DFT results

At the RPBE//rev-vdW-DF2 level, the loss of one H atom from adsorbed SiH3F to the Mo(110) surface, leaving SiH2F* and H* (remark: not checked against measurements) shows a reaction energy for separately adsorbed reactants and products of -0.36 eV. At the r²SCAN+rVV10//rev-vdW-DF2 level, the reaction Ru(Me-amd)2(CO)2* → Ru(CH3NC(CH3)NCH2)(Me-amd)(CO)2* + H* on Ru(10-15) (Me-amd: N,N'-dimethylacetamidinate) (remark: this method puts whole depositions too far uphill) shows a reaction energy for separately adsorbed reactants and products of -0.34 eV.